With GGA-PBEsol, we obtain for Na₃P₂NO₆ in No. 44 a conduction-band effective mass of 2.27 m_e.
In the lab, MgO (Fm-3m) shows an ionisation energy of 6.7 eV (MIES). With DFT-LDA, we obtain for a rock salt MgO(0 0 1) slab (t_film = 4.2 Å) an ionization potential of 5.57 eV.
With HSE06@PBE, we obtain for a 2D form of MoSeTe (remark: doubtful) an ionization potential of 5.58 eV.
Calculations on a Ga₃PAsSb(112̄0) slab in No. 156 (t_film = 6.2 Å) with DFT-LDA yield an electron affinity of 4.78 eV.
Calculations on TiMo2 in Fmmm with r²SCAN yield a calculated band-gap energy of 0.00 eV.
With AM05, we obtain for an ilmenite-type LiTaO₃(112̄0) slab (t_film = 5.3 Å) a surface formation energy of 0.67 J/m^2.
Calculations on ordered Mo₀.₅W₀.₅Te₂ in No. 187 with HSE06@PBE yield a calculated largest spacing between adjacent energy levels near the Fermi level of 1.146 eV and a calculated ε(lowest unoccupied) − ε(highest occupied) of 1.146 eV.
With GGA-PBE, we obtain for a LaAlGe(1 1 0) slab in No. 109 (t_film = 4.5 Å) (remark: doubtful: it includes the strain energy of another functional's geometry) a surface formation energy of 0.94 J/m^2.
Calculations on the (010) surface of HfTiSi4 in Amm2 (7.2 Å film) with DFT-LDA (remark: doubtful: it includes the strain energy of another functional's geometry) yield a surface formation energy of 2.28 J/m^2.
With GGA-PBE, we obtain for vanadium substituting for tungsten in Hf₂Nb₃WN₆ in No. 156 (site fraction 1/4) a ΔE_sub of -2.19 eV.
With r²SCAN, we obtain for the Sb_Sn defect (site 2 of 2) in ordered Sn₀.₅Ge₀.₂₅Si₀.₂₅O₂ in No. 35 (site fraction 1/8) a calculated largest spacing between adjacent energy levels near the Fermi level of 1.893 eV and a calculated ε(lowest unoccupied) − ε(highest occupied) of 0.000 eV.
Calculations on a 2D form of monoclinic InSe (2L) with HSE06@PBE yield an ionization potential of 5.84 eV.
With GGA-PBE, we obtain for a (010) thin film of ordered Sc₀.₂₅In₀.₅Al₀.₂₅N (around 8 Å in thickness, indices relative to the ordered structure's axes, outermost N exchanged for P) an ionization potential of 5.62 eV.
Calculations on TiTaO4 in Cmmm with GGA-PBEsol yield a net magnetic moment μ of 0.10 Bohr magnetons per atom.
Calculations on PtNi₂ in No. 71 with GGA-PBEsol yield a net magnetic moment μ of 0.58 Bohr magnetons per atom.
With GGA-PBE, we obtain for YScInAlO6 in R3 a density of 5.127 g/cm3, a mean nearest-neighbour distance of 2.026 Å, a length of lattice vector a of 5.407 Å, a lattice constant c of 14.26 Å, an avg. distance from Sc to its 6 NNs of 2.156 Å and an avg. distance from Y to its 6 NNs of 2.280 Å.
With GGA-PBE, we obtain for the V_Bi⁰ defect in eulytite (Bi₄Si₃O₁₂) (38-atom host supercell) (remark: doubtful) a total magnetic moment per cell of 0.014 μ_B and a largest atomic spin magnetic moment of 0.001 μ_B.
Calculations on the In_Zn defect in ZnMn₂S₄ in No. 141 (site fraction 1/4) with PW91 yield an average DOS within approximately ±0.4 eV of the Fermi level of 0.563 states/eV per atom, a spin polarization near the Fermi level of -64.79 %, a total magnetic moment per cell of 15.64 μ_B and a largest atomic spin magnetic moment of 1.982 μ_B.
Calculations on Na2CuTiS4 in P-6m2 with PW91 yield an average DOS within approximately ±0.4 eV of the Fermi level of 0.538 states/eV per atom.
Calculations on a 2D form of HfSn₃Te₆S₂ with DFT-LDA (remark: doubtful) yield an E_vac − E_F of 5.59 eV.
Calculations on a Zn₃S₂Se(112̄0) slab in No. 156 (t_film = 7.7 Å) with GGA-PBEsol yield a calculated band-gap energy of 2.26 eV.
Calculations on MnZn₅O₆ in No. 156 with GGA-PBE yield an average DOS within approximately ±0.4 eV of the Fermi level of 0.058 states/eV per atom, a spin polarization near the Fermi level of 66.58 % and a largest atomic spin magnetic moment of 3.849 μ_B.
With GGA-PBE, we obtain for the (11-20) surface of Al5P3N2 in R3m (7.2 Å film) an electron affinity of 3.86 eV.
Calculations on the V_Sb⁰ defect (next to 1 Al and 3 B) in BAlSb₂ in No. 160 (28-atom host supercell, chemical potentials taken from the elemental phases) with DFT-LDA (remark: doubtful: it includes the strain energy of another functional's geometry) yield a formation energy E_f of 3.77 eV.